Simulation summary

monoclinic BaMn3O6 (C2/m, No. 12) by r²SCAN → shear modulus G 39 GPa, Young's modulus E 100 GPa